First-principles data

## reaction Ru(CH3CH)Cp(CO)2* → RuCp(CO)2* + CH3CH* on Ru(10-11)
harmonic transition-state theory on r2SCAN+rVV10//rev-vdW-DF2 results
remark: the same calculation in rev-vdW-DF2 missed its lab check on barriers; an adsorbate's ring lies on the surface, and has nearly left its metal; a lower path, on which other bonds change too, may exist
log₁₀ of the forward rate constant k_f (s⁻¹) at 200 °C: 11.2
log₁₀ of the forward rate constant k_f (s⁻¹) at 300 °C: 11.6
log₁₀ of the forward rate constant k_f (s⁻¹) at 400 °C: 11.9

## SiH3N(CH3)2* dissociation to SiH2N(CH3)2* + H* on the (111) face of Si-terminated CoSi2 carrying 3.4 acetylacetonate per nm², 1.49 nm² cell, acac: acetylacetonate
harmonic transition-state theory on r2SCAN+rVV10//rev-vdW-DF2 results
remark: the same calculation in rev-vdW-DF2 missed its lab check on clean surfaces' barriers; the surface itself rearranges; the layer rearranges into a lower form than its reference; an adsorbed state may be short-lived; it may split as it lands; the layer has a lower arrangement that the search missed; counts from the reactant's rearranged layer; the top may be too high, as its layer is in a higher form than the reactant's; may be too fast, as any rise to the separated fragments isn't counted
log₁₀ of the forward rate constant k_f (s⁻¹) at 200 °C: -6.6
log₁₀ of the forward rate constant k_f (s⁻¹) at 300 °C: -3.9
log₁₀ of the forward rate constant k_f (s⁻¹) at 400 °C: -1.9

## NH* + O* → OH* + N* on Si-terminated HfSi(210) (axes b < c < a)
harmonic transition-state theory on r2SCAN+rVV10//rev-vdW-DF2 results
remark: the same calculation in rev-vdW-DF2 missed its lab check on barriers
log10 of the forward reaction rate per site in s⁻¹ at unit coverages and 200 °C: -6.4
log10 of the forward reaction rate per site in s⁻¹ at unit coverages and 300 °C: -3.0
log10 of the forward reaction rate per site in s⁻¹ at unit coverages and 400 °C: -0.6
log10 of the reverse reaction rate per site in s⁻¹ at unit coverages and 300 °C: 6.1

## PH3* → PH2* + H* on the Al-terminated Ni2Al3(10-11) surface
harmonic transition-state theory on optB88-vdW//rev-vdW-DF2 results
remark: the same calculation in rev-vdW-DF2 missed its lab check on barriers
log₁₀ of the forward rate constant k_f (s⁻¹) at 200 °C: 9.2
log₁₀ of the forward rate constant k_f (s⁻¹) at 300 °C: 9.7
log₁₀ of the forward rate constant k_f (s⁻¹) at 400 °C: 10.1
log10 of the reverse reaction rate per site in s⁻¹ at unit coverages and 300 °C: -0.2
log10 γ at 300 °C, γ = reaction probability per gas-surface collision: -0.1